Task: estimate the DFT (r2SCAN) result for Ni₃Pd₁₃ (Amm2, No. 38).
Answer: density of states at the Fermi level 0.86 per eV per atom

Q: What does r²SCAN+rVV10 give for AlSiAsSe (P3m1, No. 156)?
A: The ΔHf is -0.46 eV per atom.

Task: estimate the DFT (r2SCAN) result for Rb₂TiO₃ (Cmce, No. 64).
Answer: number of electrons in occupied 4p states per Rb atom 6.0, occupied Rb 4p band centre relative to the VBM -9.14 eV, number of electrons in occupied 3d states per Ti atom 2.2, occupied Ti 3d band centre relative to the VBM -1.91 eV, number of electrons in occupied 2p states per O atom 5.0 and occupied O 2p band centre relative to the VBM -1.21 eV

Task: estimate the DFT (r2SCAN) result for BaCaYSbO₆ (F4̄3m, No. 216).
Answer: E above hull 105 meV/atom, cohesive energy 5.63 eV per atom, volumetric mass density 5.55 g/cc and E_form (SOC) -2.840 eV per atom